- Na3Ni(CO3)(PO4) [P21/m]: r²SCAN+U electrons per atom (filled shells, Ni 3d) 8.2, band centre from the valence band top (filled shells, Ni 3d) -2.24 eV, electrons per atom (filled shells, C 2p) 1.4, band centre from the valence band top (filled shells, C 2p) -6.16 eV, electrons per atom (filled shells, P 3p) 1.1, band centre from the valence band top (filled shells, P 3p) -5.01 eV
- Rh3Pd2 [R-3m]: r²SCAN plasma frequency 6.89 eV, rms Fermi velocity 4.47 ×10⁵ m/s, resistivity times mean free path 5.43 ×10⁻¹⁶ Ω m², lowest plasma frequency 5.72 eV, highest plasma frequency 7.41 eV, resistivity times mean free path along best axis 4.63 ×10⁻¹⁶ Ω m²